Computed values

Compound, Space group, Theory, VB1–VB2 splitting [eV]
LiPb₂BrCl₄, C2/m, r2SCAN+rVV10, 0.46
HfSn(BO₃)₂, R3̄, r²SCAN, 1.23
Sr₂TeO₅, Cmcm, r²SCAN, 0.00
PbTiO₄, I4₁md, r²SCAN, 0.34